First-principles data

compound & system & theory & remark & Arrhenius parameter E$_a$ of molecular desorption at 250 °C [eV] & log10 of the molecular desorption rate constant in s⁻¹ at 150 °C & log10 of the molecular desorption rate constant in s⁻¹ at 250 °C & log10 of the molecular desorption rate constant in s⁻¹ at 350 °C & log10 of the molecular desorption rate constant in s⁻¹ at 450 °C \\
\hline
SiOCH, modeled as methylated amorphous SiO$_2$ with 2.8 Si-CH$_3$ and 1.4 OH per nm² & H2 adsorbed on a full inhibitor layer of pivalic acid (bound by tBuCOOH + OH* → C5H9O2* + H2O; 0.7 per nm²), A = 1.45 nm² per cell & transition-state theory on rev-vdW-DF2//r2SCAN+rVV10 & r2SCAN+rVV10 missed its lab check on layers' densities and losses; one patch of a glass that a learned potential made; the slab may have a lower form & 0.02 & 11.8 & 11.8 & 11.8 & 11.8 \\